crystal & symmetry & theory & result & observed \\
\hline
PdGe$_{15}$Te$_{8}$Se$_{8}$ & P1 & r²SCAN & theoretical density 5.82 g/cm3; E$_{hull}$ (compound itself excluded from the hull) 97 meV per atom; cohesive energy E$_{c}$ 3.23 eV/atom; N(E$_{F}$) 0.14 per eV per atom & - \\
CdTe & P6222 & r2SCAN+rVV10 & theoretical density 6.47 g/cm3; E$_{hull}$ (compound itself excluded from the hull) 72 meV per atom; cohesive energy E$_{c}$ 2.36 eV/atom & CdTe (F-43m): density 5.85 g/cm³ (300 K), cohesive energy 97 kcal/mol \\
wolframite-type ScNbO4 & P2/c & r²SCAN & theoretical density 4.80 g/cm3; E$_{hull}$ (compound itself excluded from the hull) -54 meV per atom; cohesive energy E$_{c}$ 7.00 eV/atom & - \\
Sc$_{15}$NiZn$_{8}$O$_{32}$ & C2/m & HSE & theoretical density 4.46 g/cm3; E$_{hull}$ (compound itself excluded from the hull) 43 meV per atom & - \\